Computed values

BaAs2P (#12) by r2SCAN+rVV10 => volume 27 Å³/atom
PrCoSi (P4/nmm) by r²SCAN => density 6.47 g/cm³, energy above competing phases -62 meV/atom, states at Fermi level 0.31 per eV per atom
C4H6O2S2 (#2) by r2SCAN+rVV10 => energy of formation -0.4 eV/atom
(151) LaAg2Bi2 surface (#63) by r2SCAN+rVV10 => work function 4.1 eV
RbBaBr3 (#161) by r2SCAN+rVV10 => net moment 0.0 μB/atom
(110) Heusler ThAu2In surface by r²SCAN => work function 4.0 eV
Zn5Se4S (R3m), (11-23) surface by r2SCAN+rVV10 => surface energy 0.7 J/m2
Th2PdSi3 (#69) by r²SCAN => volume 21 Å³/atom